Computed values

In₂Ag₄BiSb (space group Amm2, #38) / DFT-HSE06 (remark: doubtful: it includes the strain energy of another functional's geometry) / heat of formation 0.04 eV/atom
La2RuSi (space group R3m) / DFT-PBEsol / heat of formation -0.50 eV/atom
ordered ZnSnSi₀.₅Ge₀.₅O₅ (space group C2, #5) / DFT-r2SCAN / heat of formation -2.01 eV/atom
Rb₂LiRhH₆ (space group P-3m1, #164) / DFT (LDA) (remark: doubtful: it includes the strain energy of another functional's geometry) / heat of formation -0.52 eV/atom
Hf2Pt2AlSb (space group I-42d) / LAK (remark: doubtful: it includes the strain energy of another functional's geometry) / heat of formation -1.10 eV/atom
RbLiSnF6 (space group P312) / DFT-PBEsol / heat of formation -2.76 eV/atom
ordered Mg₁.₅Zn₀.₂₅Cd₀.₂₅IrSi (space group Cm, #8) / DFT-PBEsol / heat of formation -0.55 eV/atom
In₂SbAsS₆Se₂ (space group P1, #1) / r²SCAN+D3(BJ) (remark: doubtful: it includes the strain energy of another functional's geometry) / heat of formation -0.37 eV/atom
V₆IrAu (space group Pm-3, #200) / DFT-r2SCAN / heat of formation -0.31 eV/atom
Pd5AgSn3 (space group P63/mcm) / DFT-r2SCAN / heat of formation -0.45 eV/atom
Cs₄RhO₄ (space group C2/m, #12) / DFT (LDA) (remark: doubtful: it includes the strain energy of another functional's geometry) / heat of formation -1.36 eV/atom
SrPbAl₂O₆ (space group Fm-3m, #225) / rSCAN / heat of formation -2.51 eV/atom
CsPdCl3 (space group Ibam) / r²SCAN+rVV10 (remark: doubtful: it includes the strain energy of another functional's geometry) / heat of formation -1.36 eV/atom
ZrSiP₂ (space group Pm, #6) / r²SCAN-L (remark: doubtful: it includes the strain energy of another functional's geometry) / heat of formation -0.79 eV/atom
Si₃C (space group P-6m2, #187) / DFT-PBEsol / heat of formation 0.39 eV/atom
BaAu2ZnIn (space group I-4m2) / vdW-DF3-opt2 (remark: doubtful: it includes the strain energy of another functional's geometry) / heat of formation -0.53 eV/atom
Ni₂Co₃RuSi₄ (space group P2/m, #10) / DFT-r2SCAN / heat of formation -0.35 eV/atom
Mg8LaSb6 (space group R-3) / SCAN+rVV10 (remark: doubtful: it includes the strain energy of another functional's geometry) / heat of formation -0.51 eV/atom
ordered LuAl₀.₇₅Ga₀.₂₅C (space group Cm, #8) / DFT-HSE06 / heat of formation -0.50 eV/atom
TiTa2Mo (space group Immm) / r²SCAN+SOC / heat of formation -0.07 eV/atom
TlHClBr (space group Cm, #8) / DFT-r2SCAN (remark: doubtful: it includes the strain energy of another functional's geometry) / heat of formation -0.77 eV/atom
Co₃RhPt₂Al₈ (space group Cm, #8) / DFT-r2SCAN / heat of formation -0.70 eV/atom
ordered HgSe₀.₅Te₀.₅ (space group R3m, #160) / DFT-r2SCAN / heat of formation -0.21 eV/atom
ZrV₂Te₆ (space group C2/m, #12), sheet, 1 layer / optB88-vdW (remark: doubtful: it includes the strain energy of another functional's geometry) / heat of formation -0.38 eV/atom
As2SO (space group P-1) / HSE06+D3(BJ) / heat of formation -0.35 eV/atom
Mg6Tl3InGa6 (space group C2) / MACE-MPA-0 (machine-learned potential) / heat of formation -0.05 eV/atom
CrCo₄Ga₃ (space group P4/mmm, #123) / DFT-PBEsol / heat of formation -0.21 eV/atom
ordered PtS₀.₇₅Se₁.₂₅ (space group Cm, #8), sheet, 1 layer / SevenNet-0 (machine-learned potential) (remark: doubtful: it includes the strain energy of another functional's geometry) / heat of formation -0.34 eV/atom
V₂RhPd₂ (space group I4/mmm, #139) / vdW-DF2 (remark: doubtful: it includes the strain energy of another functional's geometry) / heat of formation -0.20 eV/atom
Nb5Te4 (space group I4/m) / PET-OMat-S (machine-learned potential) / heat of formation -0.37 eV/atom
MnFe₈Co₃Ni₄ (space group P4mm, #99) / AM05 (remark: doubtful: it includes the strain energy of another functional's geometry) / heat of formation 0.00 eV/atom
ordered NbMnNiAl₀.₂₅Ga₀.₇₅ (space group P-43m, #215) / DFT-HSE06 (remark: doubtful: it includes the strain energy of another functional's geometry) / heat of formation 0.13 eV/atom